Calculated properties

Formula  Symmetry  Method  Result
Co₂Rh₄Ir₃  C2/m, no. 12  DFT (r2SCAN)  mean Bader effective charge QB of Co 0.50 e; mean Bader effective charge QB of Rh -0.04 e; mean Bader effective charge QB of Ir -0.28 e
NiRhPt₆  P4/mmm, no. 123  r2SCAN + spin-orbit coupling  magnetic anisotropy energy density -3.14 MJ/m³; MCA energy -1.2 meV per magnetic atom; spin contribution to the magnetization 0.42 T
Ag₂HgSnTe₂S₂  Fmm2, no. 42  r2SCAN+rVV10  S 3p projected DOS at the Fermi level (states/eV per S atom) 0.003
TiAgAu  P4/nmm, no. 129  DFT (r2SCAN)  volume per atom 17.0 Å³/atom
K₃Cr₁₁S₁₈  C2/m, no. 12  DFT (r2SCAN)  elastic tensor component C46 -4.7 GPa
BaLa2Ni9  R-3m  DFT (r2SCAN)  net spin moment 0.13 Bohr magnetons per atom
KTl₂TbBr₆  R3, no. 146  r2SCAN+rVV10  mean Bader effective charge QB of K 0.84 e; mean Bader effective charge QB of Tl 0.71 e; mean Bader effective charge QB of Tb 2.03 e; mean Bader effective charge QB of Br -0.72 e
PtIr₅S₈  F4̄3m, no. 216  DFT (r2SCAN)  unscreened free-electron (Drude) plasma energy 2.94 eV; minimum unscreened plasma energy over polarizations 2.87 eV; lowest-energy plasmon 1.40 eV; optical transparency window width ΔE above the plasmon 0.00 eV; solar absorptance αs (opaque) 54 %; daylight transmittance of a 10 nm film 35 %
Zr₅Co₄Zn  P4/mmm, no. 123  DFT (r2SCAN)  elastic tensor component C11 213 GPa; elastic tensor component C12 84.6 GPa; elastic tensor component C13 92.1 GPa; elastic tensor component C33 193 GPa; elastic tensor component C44 66.2 GPa; elastic tensor component C66 65.8 GPa
Y₂Cu₃Zn₄  Fmmm, no. 69  DFT (r2SCAN)  interband part of Im ε(ω) at a photon energy of 0.5 eV 93; interband part of Im ε(ω) at a photon energy of 0.75 eV 55; interband part of Im ε(ω) at a photon energy of 1 eV 55; interband part of Im ε(ω) at a photon energy of 1.25 eV 36; interband part of Im ε(ω) at a photon energy of 1.5 eV 35; interband part of Im ε(ω) at a photon energy of 2 eV 22
Ba₂PtCu₃Sb₄  P4̄m2, no. 115  DFT (r2SCAN)  unscreened plasma frequency 4.12 eV; root-mean-square Fermi velocity 6.22 ×10⁵ m/s; ρ0λ product 19.5 ×10⁻¹⁶ Ω m²; minimum plasma frequency 2.45 eV; Drude plasma energy (maximum over directions) 4.75 eV; electrical resistivity times electron mean free path (ρ·λ) for transport along the best axis 15.1 ×10⁻¹⁶ Ω m²
Ba₃Sr₅MnTi₇O₂₄  Cm, no. 8  r2SCAN+U  5p orbital population per Ba atom (occupied states) 5.9; occupied Ba 5p band center relative to the valence band maximum -10.12 eV; 3d orbital population per Mn atom (occupied states) 4.8; occupied Mn 3d band center relative to the valence band maximum -4.04 eV; 3d orbital population per Ti atom (occupied states) 1.9; occupied Ti 3d band center relative to the valence band maximum -3.24 eV
Fr4IBr3  Cmmm  r2SCAN+rVV10  volume per atom 52.4 Å³/atom
GdCrBr₆  C2, no. 5  r2SCAN+U+rVV10  mean Bader effective charge QB of Gd 2.00 e; mean Bader effective charge QB of Cr 1.49 e; mean Bader effective charge QB of Br -0.58 e
Y3CBi  Cmmm  DFT (r2SCAN)  elastic tensor component C44 44.8 GPa; elastic tensor component C55 37.5 GPa; elastic tensor component C66 32.6 GPa
CaTiSb(PO₄)₃  R3c, no. 161  hybrid DFT (HSE06)  calculated bandgap 3.65 eV
MnNiP  P6̄2m, no. 189  DFT (r2SCAN)  D(EF) 0.26 per eV per atom
ScZr₂Ge₂  P4/mbm, no. 127  DFT (r2SCAN)  perceptual lightness L* 75; colour parameter a* -1; CIE 1976 b* coordinate 2; colour coordinate C* (CIELAB) 2
Ca3Pd4Ga7  C2/m  DFT (r2SCAN)  Re εr at 633 nm wavelength -12; dielectric loss factor ε″ at 633 nm wavelength 21
C22H36N4O12  P-1  r2SCAN+rVV10  electron effective mass along the a axis 2.9 m₀; effective electron mass in the c direction 43 m₀
C18H30CoN8O10  P-1  r2SCAN+rVV10  average Bader volume per Co atom 9.3 Å3; average Bader volume per C atom 8.6 Å3; average Bader volume per O atom 16.5 Å3; average Bader volume per N atom 14.4 Å3; average Bader volume per H atom 4.2 Å3
MnIr₃Al₂  P4/mmm, no. 123  DFT (r2SCAN)  largest spin magnetic moment in an atom-centered sphere 3.90 μ_B
ThCoGe  Cmcm  DFT (r2SCAN)  6d orbital population per Th atom (occupied states) 2.8; centre of gravity of the occupied Th 6d states with respect to the Fermi energy -2.49 eV; 5f orbital population per Th atom (occupied states) 0.5; centre of gravity of the occupied Th 5f states with respect to the Fermi energy -1.45 eV; 3d orbital population per Co atom (occupied states) 7.9; centre of gravity of the occupied Co 3d states with respect to the Fermi energy -1.66 eV
Cs2Li2SnBr6  C2/m  r2SCAN+rVV10 shifted to the HSE06 gap  threshold energy for direct absorption of 1 per micrometer 3.96 eV; calculated absorption onset energy minus bandgap 0.27 eV; threshold energy for direct absorption of 10 per micrometer 4.10 eV; direct absorption coefficient at 589 nm 0.00 per μm; ideal PCE at 0.5 μm absorber thickness (direct transitions only) 0.0 %